DFT results

the Boltzmann equation for a metal (on r²SCAN's electron-phonon coupling, with PBEsol's spin-orbit correction) gives Sc₅GeTe₄ (R3̄m) (spin-orbit: if heavy) a ρph(300 K) of 41.81 μΩ cm, a minimum over directions of the phonon-limited resistivity ρ at room temperature (r2SCAN, with SOC correction if any) of 37.09 μΩ cm, a ratio of worst-direction to best-direction resistivity in r2SCAN, after any SOC correction of 1.51, an electron λ_mfp (300 K, r2SCAN, any SOC correction applied) of 6.7 nm, a τ_Drude (300 K, r2SCAN, SOC-corrected where applicable) of 16.0 fs and a r2SCAN resistivity of a square wire of width 8 nm at room temperature, including any spin-orbit correction of 55.9 μΩ cm.

the Boltzmann equation for a metal (on r²SCAN's electron-phonon coupling, with PBEsol's spin-orbit correction) gives Pd₁₂Sc₃Pa (Im3̄m) (spin-orbit: if heavy) a ρph(300 K) of 14.65 μΩ cm, a minimum over directions of the phonon-limited resistivity ρ at room temperature (r2SCAN, with SOC correction if any) of 14.65 μΩ cm, a ratio of worst-direction to best-direction resistivity in r2SCAN, after any SOC correction of 1.00, an electron λ_mfp (300 K, r2SCAN, any SOC correction applied) of 40.8 nm, a τ_Drude (300 K, r2SCAN, SOC-corrected where applicable) of 85.8 fs and a r2SCAN resistivity of a square wire of width 8 nm at room temperature, including any spin-orbit correction of 51.8 μΩ cm.

the Boltzmann equation for a metal (on r²SCAN's electron-phonon coupling, with PBEsol's spin-orbit correction) predicts that Th2AsTe (R-3m) (spin-orbit: if heavy) has a ρph(300 K) of 35.82 μΩ cm, a minimum over directions of the phonon-limited resistivity ρ at room temperature (r2SCAN, with SOC correction if any) of 30.26 μΩ cm, a ratio of worst-direction to best-direction resistivity in r2SCAN, after any SOC correction of 1.87, an electron λ_mfp (300 K, r2SCAN, any SOC correction applied) of 4.5 nm, a τ_Drude (300 K, r2SCAN, SOC-corrected where applicable) of 8.0 fs and a r2SCAN resistivity of a square wire of width 8 nm at room temperature, including any spin-orbit correction of 43.9 μΩ cm.

phonons alone in r²SCAN, at 300 K gives PdMg₄La (Cmcm) (spin-orbit: if heavy) a ρph(300 K) of 41.51 μΩ cm and an electron λ_mfp (300 K, r2SCAN, any SOC correction applied) of 4.3 nm.